1. α-cristobalite SiO$_2$(101) slab with single (Q3) silanols at a coverage of 4.9 nm⁻², N atom (in C6H16HfN2; bonded to 2 C and Hf; one of 2 alike) of the adsorbed product of the step O-H* + O-Hf(NEtMe)3* → (O)2Hf(NEtMe)2* + HNEtMe (earlier: Hf(NEtMe)4 binds at O-H and loses NEtMe as HNEtMe), at a coverage of 0.61/nm²: PBEsol ΔSCF on r²SCAN+rVV10 geometries (remark: not checked against measurements; the product may have lower forms) N 1s core-level shift relative to N bonded to 2 C and one Hf in gas-phase Hf(NEtMe)4 0.59 eV